Simulation summary

- Pr3Si2S8Cl (space group C2/c): DFT-r2SCAN (remark: 4f levels left out) theoretical direct band gap 3.20 eV
- C13H12O3 (space group P2_1): r2SCAN+rVV10 dE_g/dP -100 meV/GPa, theoretical change in band gap per unit volumetric strain 1.15 eV, theoretical direct band gap deformation potential ∂Eg,dir/∂ln V 0.87 eV, bulk modulus 11.4 GPa
- ordered Hf0.5Ti1.5Zn (space group P4/mmm): DFT-r2SCAN real part ε1 of the complex permittivity for 633 nm light -1.8, ε2 at 633 nm 21
- Au1 Sc2 Zn2 (space group I4mm): DFT-r2SCAN reflectivity at 450 nm 53 %, reflectivity at 550 nm 55 %, reflectivity at 633 nm 60 %, reflectivity at 650 nm 61 %